Calculated properties

Formula & System & Functional & Remark & ⁷¹Ga quadrupolar coupling constant C_Q [MHz] & Asymmetry parameter of the nuclear quadrupole interaction \\
\hline
melt-quenched amorphous InGaZnO$_4$ (quench rate 3 K/ps) & Ga atom (neighbours O at 1.81, 1.83 and 1.89 Å; H at 1.65 Å; nearest metal Zn at 3.04 Å; 1.65 Å from the defect) at an O vacancy holding one H (charge +1; as H on metal; the missing O was bonded to 2 In and 1 Ga; nearest metals Ga at 1.9 Å, In at 2.0 Å, In at 2.4 Å, Ga at 3.3 Å and Zn at 3.4 Å) & HSE06 on r2SCAN geometries & such values missed their lab check; a learned potential made the glass & -14.1 & 0.53 \\